Calculations on Sr2Cu4Ge3Si [P-4m2] with r2SCAN yield a ⟨V_Bader⟩(Sr) of 17.6 Å³, a ⟨V_Bader⟩(Cu) of 15.8 Å³, a ⟨V_Bader⟩(Ge) of 21.1 Å³ and a ⟨V_Bader⟩(Si) of 19.2 Å³.
Calculations on Zr3Pd2PtZn3 [P-62m] with r2SCAN yield an absorptive part ε2 of the interband dielectric function averaged from 800 to 2500 nm of 39.
With r2SCAN, we obtain for TlCuO [I-4m2] an electron effective mass in the ab plane of 0.45 m₀ and an electron effective mass along c of 0.68 m₀.
Calculations on Cu10ZnAl6 [P-31m] with r2SCAN yield an unscreened Drude ħω_p of 5.76 eV, a smallest principal value of unscreened ħω_p of 5.49 eV, a lowest volume plasmon energy Ep of 15.86 eV, a −ε1/ε2 at 633 nm of 0.18, an opaque-surface solar absorptance α_sol of 30 % and a visible light transmission (VLT) through a 10 nm film of 20 %.
With r2SCAN, we obtain for La2Sc2Si2O [I4/mmm] a single-crystal elastic constant C11 of 172 GPa, a single-crystal elastic constant C12 of 64.2 GPa, a single-crystal elastic constant C13 of 40.0 GPa, a single-crystal elastic constant C33 of 125 GPa, a single-crystal elastic constant C44 of 46.7 GPa and a single-crystal elastic constant C66 of 87.6 GPa.
Calculations on Sc5Co4Ru [P4/mmm] with r2SCAN yield a bulk modulus B0 of 107 GPa.
With r2SCAN, we obtain for Ba3CuAu2 [Pnma] a D(EF) of 0.70 per eV per atom.
Calculations on Cs2LiNp3O12 [R-3m] with r²SCAN shifted to the HSE06 gap + SOC yield a theoretical blueshift of the absorption onset from the bandgap of 0.22 eV, a lowest photon energy with direct absorption coefficient α_dir ≥ 10 μm⁻¹ of 3.20 eV, a direct absorption coefficient at 589 nm of 0.00 per μm and an ideal solar cell efficiency η (thickness L = 0.5 μm, direct absorption) of 11.3 %.